Calculated properties

At the r2SCAN+U level, BaMnUO6 (P312) shows a cell volume per atom of 15.8 A^3/atom.